DFT results

Q: What does r2SCAN on r2SCAN+rVV10 geometries give for a C atom (bonded to 2 C and F; one of 2 alike) of intact adsorbed hexafluorobutadiene on bare α-Al2O3(0001) (coverage 0.73 per nm²)?
A: The ground-state Bader charge of C is 0.32 e, the Bader charge on core-ionised C, counting the hole's positive charge is -0.55 e, the adsorbate's uptake of Bader electrons in response to core ionisation (overstates the charge transfer) is 0.24 and the initial-state C 1s CLS range over like atoms (max − min) is 0.12 eV.

Q: What does transition-state theory on rev-vdW-DF2//r2SCAN+rVV10 give for the reaction [C4H10O3P]* + MoO2Cl2 → Cl* + [C4H10O3P]MoO2Cl* at a full inhibitor layer of butylphosphonic acid (bound by BuPO3H2 → PC4H10O3* + ½ H2; 5.4 per nm²), less one molecule per cell, on bare Cu(111) (1.48 nm² cell, gas at 10 Pa) (remark: not checked against measurements; from a constrained structure, not a true saddle; the product can fall back, so it assumes a further step that takes 1 s; the reference layer relaxed to a lower form; the top may be a constrained point on the way into the layer; with estimated vibrations)?
A: The log10(r_net / s⁻¹) per site at 250 °C, competing reactions neglected is -7.9, the log10(r_net / s⁻¹) per site at 400 °C, competing reactions neglected is -9.2 and the log10(r_net / s⁻¹) per site at 550 °C, competing reactions neglected is -10.0.